Computed values

(101)-oriented α-cristobalite SiO$_{2}$ with a single-silanol surface concentration of 4.9 × 10¹⁴ cm⁻², C atom (in a molecule with no bond to the surface; bonded to 3 H and N; one of 10 alike) of intact adsorbed Ta(NMe2)5, coverage 0.61 × 10¹⁴ cm⁻² by HSE06 ΔSCF on r2SCAN+rVV10 geometries (remark: its lab check passed, but had no case like this; at best metastable, as a reacted form is lower) → core-level C 1s binding energy (from the vacuum level of the adsorbate-free surface, calibrated to one measured line) 290.54 eV
bare monoclinic HfO2(-111), C atom (bonded to 3 H and S) of intact adsorbed MeSH, coverage 0.76 per nm² by HSE06 ΔSCF on r2SCAN+rVV10 geometries (remark: its lab check passed, but had no case like this; at best metastable, as a reacted form is lower) → core-level C 1s binding energy (from the vacuum level of the adsorbate-free surface, calibrated to one measured line) 291.00 eV